| Formula | Case | Method | Remark | Log10 of the net rate per site in s⁻¹, ignoring competing reactions (150 °C) | Log10 of the net rate per site in s⁻¹, ignoring competing reactions (250 °C) | Log10 of the net rate per site in s⁻¹, ignoring competing reactions (350 °C) |
|---|---|---|---|---|---|---|
| pristine Cu(111) | reaction Ru(PhEt)(Et-chd) → Ru(PhEt)* + Et-chd* (Ru(PhEt)(Et-chd) = (1-ethyl-1,4-cyclohexadiene)(ethylbenzene)ruthenium) at a full inhibitor layer of pyridine (bound by pyridine → C5H4N* + ½ H2; 4.7 per nm²), less one molecule per cell,, supercell area 1.48 nm², p_gas = 10 Pa | transition-state theory on r2SCAN+rVV10 | not checked against measurements; a by-product's leaving isn't counted; a higher saddle may lie on the way; a spectator ligand has slipped on or left its metal; from a constrained structure, not a true saddle; the inhibitors move aside, over an unknown barrier; with estimated vibrations | -27.4 | -22.1 | -18.4 |